DFT results

Task: estimate the TPSS result for Sr2CdAlBi4 [I-4m2] ((001)-plane biaxial strain: -3%).
Answer: density of states within about 0.2 eV of the Fermi energy 0.262 states/eV per atom

Q: What does GFN1-xTB (tight binding) give for In2AsP [P-4m2] (remark: without LO-TO splitting)?
A: The highest Γ-point phonon frequency is 326 1/cm.

Task: estimate the PBEsol+D3 result for Al2SeS [P63mc] (remark: without LO-TO splitting).
Answer: highest Γ-point phonon frequency 491 1/cm

Q: What does DFT (PBEsol) give for Sr2HfTiO6 [Amm2] (starting from the monoclinic Cm structure)?
A: The formation energy per atom is -3.30 eV per atom.

Task: estimate the DFT (PBEsol) result for Pd8Pb3Si [P-6m2].
Answer: density of states within about 0.4 eV of the Fermi energy 0.461 states/eV per atom

Q: What does DFT (PBE) give for gahnite (ZnAl2O4) ((001)-plane biaxial strain: -2.4%)?
A: The calculated lowest direct bandgap is 3.991 eV.

Task: estimate the SevenNet-0 (machine-learned potential) result for RhCoCuNi [Cm].
Answer: V/N 12.1 Å³ per atom

Q: What does DFT (PBE) give for La3Re2O10 [C2/m] (-0.75% biaxial strain in the (001) plane)?
A: The magnetic moment is 0.05 μB per atom.